| Formula | Space group | System | Functional | Remark | Result |
|---|---|---|---|---|---|
| BaCa2MgSi2O8 | P-3 | iron replacing silicon (FeSi), site fraction 1/6 | r2SCAN meta-GGA | doubtful: the run may have ended in a false, metastable or unconverged electronic or spin state | substitution energy 6.37 eV |
| Sc3SiSe2 | C2/c | - | r2SCAN meta-GGA | - | density of states within about 0.4 eV of the Fermi energy 0.319 states/eV per atom |
| Ti4Ag3 | I4/mmm | - | PET-OMat-S (machine-learned potential) | - | bulk modulus 98 GPa |
| tetragonal YSi2 | - | potassium replacing yttrium (KY), 25% K doping | r2SCAN-L | - | density of states within about 0.4 eV of the Fermi energy 0.362 states/eV per atom |